Computed values

When a neutral interstitial O atom in BaMg$_3$La$_2$ [P4/mmm, No. 123] (24-site supercell) is calculated with DFT-LDA, the DOS within ~0.4 eV of E$_F$ is 1.016 states/eV per atom.
When an Al dopant on a Sn site (site 2 of 2) in Ti$_2$Sn$_3$Se$_{10}$ [P$\bar{1}$, No. 2] (1 out of 6) is calculated with r2SCAN+D3(BJ), the DOS within ~0.4 eV of E$_F$ is 0.294 states/eV per atom.
We ran HSE06 hybrid DFT on a neutral O vacancy (next to 1 Mo and 1 V) in TiV2MoO10 [P4] (28-atom cell) and found that its calculated widest gap in the density of states around E$_F$ is 0.866 eV, its calculated gap between the highest occupied and lowest unoccupied levels is 0.819 eV and its M$_{tot}$ per cell is 2 μB.
When a neutral Ni vacancy defect (10-fold site) in LaNi$_6$Cu$_6$ [C2/m, No. 12] (26-site supercell) is calculated with DFT (PBEsol), the DOS within ~0.4 eV of E$_F$ is 0.821 states/eV per atom.
We ran r2SCAN+D3(BJ) on TaHf$_2$S$_4$Te$_2$ [Cm, No. 8] and found that its ΔE$_f$ is -1.21 eV/atom.
We ran DFT (PBEsol) on Sc$_4$ZrZn [P4/mmm, No. 123] and found that its DOS within ~0.2 eV of E$_F$ is 1.331 states/eV per atom, its modulus of rigidity (Hill average) is 37.40 GPa, its isotropic Young's modulus in the Voigt–Reuss–Hill (VRH) scheme is 94.55 GPa, its elastic tensor component C$_{11}$ is 113.3 GPa, its elastic tensor component C$_{12}$ is 31.09 GPa and its elastic tensor component C$_{13}$ is 54.25 GPa.
We ran r2SCAN meta-GGA on a (110) film of Sr4Mg3Zn2 (about 8 Å thick (on the ordered crystal's own axes), with Ga for the outermost Zn) and found that its calculated band gap is 0.00 eV.
When a neutral In vacancy (next to 3 N) in In3Al3N2As4 [P3m1] (36-atom cell) is calculated with r2SCAN meta-GGA, the largest displacement magnitude among host-lattice atoms is 0.528 Å.
When CsFeGaF$_6$ [P312, No. 149] is calculated with DFT-LDA, the largest single-site spin moment (m$_{max}$) is 3.649 μB.
We ran r2SCAN+D4+SOC on Ag$_2$CuSbSe$_4$ [I$\bar{4}$2m, No. 121] and found that its DOS within ~0.4 eV of E$_F$ is 0.277 states/eV per atom.
When the (10$\bar{1}$1) hcp Ag surface [P6$_3$/mmc, No. 194] (4.4 Å thick) is calculated with HSE06 hybrid DFT, the DOS within ~0.2 eV of E$_F$ is 0.279 states/eV per atom.
We ran DFT (PBEsol) on TiSiC2 [P-4m2] and found that its lowest Γ-point phonon frequency excluding acoustic modes (imaginary reported as negative) is 136.0 cm⁻¹.
When the (0001) ScAl$_2$Si$_2$ surface [P$\bar{3}$m1, No. 164] (12.3 Å thick) is calculated with DFT-LDA (remark: doubtful), the DOS within ~0.2 eV of E$_F$ is 0.461 states/eV per atom.
When the (100) V$_5$Mo$_2$ surface [C2/m, No. 12] (13.4 Å thick) is calculated with DFT-LDA, the DOS within ~0.2 eV of E$_F$ is 1.144 states/eV per atom.
We ran OFR2 on Pt substituting for Pd (site 1 of 7) in Mo3Pd13 [Amm2] (1 in 26) (remark: doubtful: it includes the strain energy of another functional's geometry) and found that its energy of substitution is -0.23 eV.
When a neutral Hf vacancy defect in Hf$_6$In$_2$N [Fm$\bar{3}$m, No. 225] (36-site supercell) is calculated with HSE06 hybrid DFT, the DOS within ~0.4 eV of E$_F$ is 0.593 states/eV per atom.
We ran MACE-MPA-0 (machine-learned potential) on the (010) SrSiO$_3$ surface [Pna2$_1$, No. 33] (5.6 Å thick) and found that its surface energy per unit area is 0.66 J/m2.
We ran SevenNet-l3i5 (machine-learned potential) on Cs$_3$K$_3$As$_2$ [R$\bar{3}$m, No. 166] and found that its ΔE$_f$ is -0.18 eV/atom.
We ran optB88-vdW on IrCuAl$_2$ [Cmme, No. 67] and found that its DOS within ~0.4 eV of E$_F$ is 0.089 states/eV per atom.
We ran optPBE-vdW on Ba$_8$Ir$_4$CuAu$_3$ [R3m, No. 160] (remark: doubtful: it includes the strain energy of another functional's geometry) and found that its ΔE$_f$ is -0.33 eV/atom.
We ran OFR2 on a neutral C vacancy defect (next to 3 Nb and 1 Si) in NbSiC$_2$ [Pmn2$_1$, No. 31] (32-site supercell) and found that its DOS within ~0.4 eV of E$_F$ is 0.428 states/eV per atom.
We ran r2SCAN meta-GGA on a nanosheet of Bi$_2$S$_2$Se and found that its calculated widest gap in the density of states around E$_F$ is 1.414 eV and its calculated gap between the highest occupied and lowest unoccupied levels is 1.414 eV.
When the (010) Be$_2$ZnTe$_3$ surface [Cc, No. 9] (6.1 Å thick) is calculated with HSE06 hybrid DFT, the surface energy per unit area is 0.38 J/m2.
When the (100) Ag$_3$PTe$_4$ surface [Pmn2$_1$, No. 31] (8.6 Å thick) is calculated with HSE06 hybrid DFT, the EA is 3.25 eV.
When a Sb dopant on a Si site (site 1 of 4) in HfW$_2$TiSi$_4$ [Pm, No. 6] (1 out of 16) is calculated with r2SCAN meta-GGA, the energy of substitution is 2.44 eV.
We ran r2SCAN meta-GGA on the (100) Ni$_2$CuAl surface [I4/mmm, No. 139] (3.7 Å thick) and found that its surface energy per unit area is 2.22 J/m2.
We ran PET-OMat-S (machine-learned potential) on an Al dopant on a B site in Sc$_2$Ni$_6$B [Fm$\bar{3}$m, No. 225] (1 out of 4) and found that its energy of substitution is 1.27 eV.
When HfTiSi [Pnma, No. 62] is calculated with MGGAC, the calculated band gap is 0.00 eV.
We ran DFT (PBEsol) on the (001) body-centered cubic V surface (10.4 Å thick) and found that its work function is 3.87 eV. In experiments on V (bcc, Im-3m), the work function is 4.3 eV (photoelectric emission).
We ran r2SCAN meta-GGA on the (11$\bar{2}$0) SrAu$_2$Ga surface [P6$_3$/mmc, No. 194] (11.3 Å thick) and found that its work function is 3.57 eV.
When the (001) LaIrIn$_2$ surface [Cmcm, No. 63] (12.2 Å thick) is calculated with SevenNet-l3i5 (machine-learned potential), the surface energy per unit area is 0.73 J/m2.
We ran HSE06 hybrid DFT on Ge substituting for As in Ti3As [I-4] (12.5% Ge) and found that its DOS within ~0.4 eV of E$_F$ is 0.479 states/eV per atom.